the gas-phase oxidative addition Fe(CO)4 + H2 → FeH2(CO)4 / transition-state theory with Eckart tunneling on PW6B95-D3(BJ)//ωB97X-D3(BJ) (remark: the same calculation in ωB97M-V missed its lab check on rates; in ωB97M-V at 300 °C it's limited by collisions, so only an upper bound; needs a change of spin, so may be far slower; overstated, as the saddle lies below the reactants; may be far slower at low pressure) / log10 of the rate constant in cm³ molecule⁻¹ s⁻¹ (100 °C, singlet path, high-pressure limit): -8.9 / log10 of the rate constant in cm³ molecule⁻¹ s⁻¹ (200 °C, singlet path, high-pressure limit): -9.4 / log10 of the rate constant in cm³ molecule⁻¹ s⁻¹ (300 °C, singlet path, high-pressure limit): -10.0 / log10 of the rate constant in cm³ molecule⁻¹ s⁻¹ (400 °C, singlet path, high-pressure limit): -10.4
the gas-phase reaction Si(CH3)2(N(CH3)2)2 + Si(NH2)4 → Si(CH3)2(NH2)(N(CH3)2) + Si(NH2)3(N(CH3)2), second reactant: a molecular model of an amino group; surface modeled: silicon nitride / transition-state theory with Eckart tunneling on r2SCAN-D4//ωB97X-D3(BJ) (remark: not checked against measurements; one step's saddle wasn't found in DFT) / log10 of the rate constant in cm³ molecule⁻¹ s⁻¹ (100 °C, high-pressure limit): -33.6 / log10 of the rate constant in cm³ molecule⁻¹ s⁻¹ (200 °C, high-pressure limit): -30.0 / log10 of the rate constant in cm³ molecule⁻¹ s⁻¹ (300 °C, high-pressure limit): -27.7 / log10 of the rate constant in cm³ molecule⁻¹ s⁻¹ (400 °C, high-pressure limit): -26.0
bimolecular gas-phase exchange SiH2Cl2 + Zn(C2H5)2 → SiHCl2CH2CH3 + ZnH(C2H5) / transition-state theory with Eckart tunneling on ωB97M-V//ωB97X-D3(BJ) (remark: not checked against measurements) / log10 of the rate constant in cm³ molecule⁻¹ s⁻¹ (100 °C, high-pressure limit): -30.1 / log10 of the rate constant in cm³ molecule⁻¹ s⁻¹ (200 °C, high-pressure limit): -27.0 / log10 of the rate constant in cm³ molecule⁻¹ s⁻¹ (300 °C, high-pressure limit): -25.0 / log10 of the rate constant in cm³ molecule⁻¹ s⁻¹ (400 °C, high-pressure limit): -23.5
insertion SiF4(g) + SiH2(g) → SiH2FSiF3(g) / transition-state theory with Eckart tunneling on PW6B95-D3(BJ)//ωB97X-D3(BJ) (remark: the same calculation in ωB97M-V missed its lab check on rates; may be far slower at low pressure) / log10 of the rate constant in cm³ molecule⁻¹ s⁻¹ (100 °C, high-pressure limit): -13.9 / log10 of the rate constant in cm³ molecule⁻¹ s⁻¹ (200 °C, high-pressure limit): -13.6 / log10 of the rate constant in cm³ molecule⁻¹ s⁻¹ (300 °C, high-pressure limit): -13.4 / log10 of the rate constant in cm³ molecule⁻¹ s⁻¹ (400 °C, high-pressure limit): -13.2
gas-phase reaction CoCp(CO) + SiH3OH → CoH(OSiH3)Cp(CO), second reactant: a molecular model of a lone silanol, in its smallest model; surface modeled: silica / transition-state theory with Eckart tunneling on PBE0-D3(BJ)//ωB97X-D3(BJ) (remark: not checked against measurements; needs a change of spin, so may be far slower) / log10 of the rate constant in cm³ molecule⁻¹ s⁻¹ (100 °C, singlet path, high-pressure limit): -29.4 / log10 of the rate constant in cm³ molecule⁻¹ s⁻¹ (200 °C, singlet path, high-pressure limit): -26.5 / log10 of the rate constant in cm³ molecule⁻¹ s⁻¹ (300 °C, singlet path, high-pressure limit): -24.6 / log10 of the rate constant in cm³ molecule⁻¹ s⁻¹ (400 °C, singlet path, high-pressure limit): -23.3
gas-phase reaction WF6 + cyclo[OSiH2OSiH2] → W(OSiH2OSiH2F)F5, second reactant: a molecular model of a siloxane ring of two Si; surface modeled: silica / transition-state theory with Eckart tunneling on ωB97M-V//ωB97X-D3(BJ) (remark: not checked against measurements; overstated, as the saddle lies below the reactants) / log10 of the rate constant in cm³ molecule⁻¹ s⁻¹ (100 °C, high-pressure limit): -14.0 / log10 of the rate constant in cm³ molecule⁻¹ s⁻¹ (200 °C, high-pressure limit): -14.1 / log10 of the rate constant in cm³ molecule⁻¹ s⁻¹ (300 °C, high-pressure limit): -14.1 / log10 of the rate constant in cm³ molecule⁻¹ s⁻¹ (400 °C, high-pressure limit): -14.1
bimolecular gas-phase exchange CrO2Cl2 + BH3 → CrH(O)2Cl + BH2Cl / transition-state theory with Eckart tunneling on r2SCAN-D4//ωB97X-D3(BJ) (remark: not checked against measurements; overstated, as the saddle lies below the reactants) / log10 of the rate constant in cm³ molecule⁻¹ s⁻¹ (100 °C, high-pressure limit): -10.8 / log10 of the rate constant in cm³ molecule⁻¹ s⁻¹ (200 °C, high-pressure limit): -11.3 / log10 of the rate constant in cm³ molecule⁻¹ s⁻¹ (300 °C, high-pressure limit): -11.5 / log10 of the rate constant in cm³ molecule⁻¹ s⁻¹ (400 °C, high-pressure limit): -11.7
the gas-phase abstraction CuI + SiH3 → Cu + SiH3I / transition-state theory with Eckart tunneling on PBE0-D3(BJ)//ωB97X-D3(BJ) (remark: not checked against measurements; overstated, as the saddle lies below the reactants) / log10 of the rate constant in cm³ molecule⁻¹ s⁻¹ (100 °C, high-pressure limit): -9.4 / log10 of the rate constant in cm³ molecule⁻¹ s⁻¹ (200 °C, high-pressure limit): -9.3 / log10 of the rate constant in cm³ molecule⁻¹ s⁻¹ (300 °C, high-pressure limit): -9.3 / log10 of the rate constant in cm³ molecule⁻¹ s⁻¹ (400 °C, high-pressure limit): -9.4
bimolecular gas-phase exchange MoOCl3 + Si2H6 → MoH(O)Cl2 + SiH3SiH2Cl / transition-state theory with Eckart tunneling on ωB97M-V//ωB97X-D3(BJ) (remark: not checked against measurements) / log10 of the rate constant in cm³ molecule⁻¹ s⁻¹ (100 °C, high-pressure limit): -22.7 / log10 of the rate constant in cm³ molecule⁻¹ s⁻¹ (200 °C, high-pressure limit): -21.0 / log10 of the rate constant in cm³ molecule⁻¹ s⁻¹ (300 °C, high-pressure limit): -19.9 / log10 of the rate constant in cm³ molecule⁻¹ s⁻¹ (400 °C, high-pressure limit): -19.1
gas-phase abstraction Ir(acac)(CO)2 + OH → Ir(CH3C(O)CHC(CH2)O)(CO)2 + H2O, acac: acetylacetonate / transition-state theory with Eckart tunneling on PBE0-D3(BJ)//ωB97X-D3(BJ) (remark: not checked against measurements) / log10 of the rate constant in cm³ molecule⁻¹ s⁻¹ (100 °C, high-pressure limit): -11.1 / log10 of the rate constant in cm³ molecule⁻¹ s⁻¹ (200 °C, high-pressure limit): -11.4 / log10 of the rate constant in cm³ molecule⁻¹ s⁻¹ (300 °C, high-pressure limit): -11.6 / log10 of the rate constant in cm³ molecule⁻¹ s⁻¹ (400 °C, high-pressure limit): -11.7
gas-phase protolysis WH2Cp2 + HCl → WH2CpCl + CpH / transition-state theory with Eckart tunneling on PBE0-D3(BJ)//ωB97X-D3(BJ) (remark: the same calculation in ωB97M-V missed its lab check on rates; a far lower saddle may exist) / log10 of the rate constant in cm³ molecule⁻¹ s⁻¹ (100 °C, high-pressure limit): -27.8 / log10 of the rate constant in cm³ molecule⁻¹ s⁻¹ (200 °C, high-pressure limit): -24.7 / log10 of the rate constant in cm³ molecule⁻¹ s⁻¹ (300 °C, high-pressure limit): -22.6 / log10 of the rate constant in cm³ molecule⁻¹ s⁻¹ (400 °C, high-pressure limit): -21.2
gas-phase conversion of Si(OCH3)4 to CH3OSi(OCH3)(SiH3)OCH3 via silylation by Si2H6 with release of SiH3OCH3 / transition-state theory with Eckart tunneling on ωB97M-V//ωB97X-D3(BJ) (remark: not checked against measurements) / log10 of the rate constant in cm³ molecule⁻¹ s⁻¹ (100 °C, high-pressure limit): -41.0 / log10 of the rate constant in cm³ molecule⁻¹ s⁻¹ (200 °C, high-pressure limit): -35.5 / log10 of the rate constant in cm³ molecule⁻¹ s⁻¹ (300 °C, high-pressure limit): -31.9 / log10 of the rate constant in cm³ molecule⁻¹ s⁻¹ (400 °C, high-pressure limit): -29.4